Calculations on LaBi3Ni4O12 (lanthanum bismuth nickel oxide) in P1 with r2SCAN+U yield a V/N of 11.8 Å³/atom.
With r²SCAN, we obtain for V5Fe2 intermetallic in C2/m (remark: metallic, and in good metals electrons carry most of the heat) a Pugh ratio (K/G) of 1.86, a longitudinal wave speed c_L of 5.77 km/s, a shear wave velocity of 3.23 km/s, an average sound velocity of 3.59 km/s, a characteristic Debye temperature Θ of 458 K and a κ_min of 1.2 W/m·K.
With r2SCAN+rVV10, we obtain for C16H12O5Zn in P2/c a theoretical E_g of 2.06 eV.
Calculations on RbFeBr3 (rubidium iron bromide) in C2/c with r2SCAN+U+rVV10 shifted to the HSE06 gap yield a photon energy hν at the 1 per micron onset of direct absorption of 3.92 eV, a theoretical E_onset − E_g of 0.13 eV, a photon energy hν at the 10 per micron onset of direct absorption of 4.62 eV, a direct absorption coefficient at 589 nm of 0.00 per μm and an ideal solar cell efficiency for a 0.5 μm thick absorber with direct absorption only of 0.1 %.
With r2SCAN+U, we obtain for CeBrCl2 in P2_1/m a d_NN(Ce–Cl) of 2.92 angstrom and a d_NN(Ce–Br) of 3.08 angstrom.
Calculations on La4Ni in I4/m with r²SCAN yield an unscreened Drude plasma energy of 2.73 eV, a minimum principal-axis bare plasma energy ħω_p,min of 2.68 eV, a position of the lowest plasmon resonance of 9.85 eV, a plasmonic quality factor −ε_1/ε_2 at 633 nm of 0.31, an opaque-surface solar absorptance α_sol of 36 % and a luminous transmittance of a 10 nm thick film of 20 %.
Calculations on LaY4Al intermetallic in P4/mmm with r²SCAN yield a d_NN(Y–Al) of 3.15 angstrom, a d_NN(Y–Y) of 3.63 angstrom and a d_NN(La–La) of 3.64 angstrom.
With r²SCAN, we obtain for Nb12IrAl3 intermetallic in Pmmm a product of resistivity and electron mean free path along the least favourable axis of 17.6 ×10⁻¹⁶ Ω m².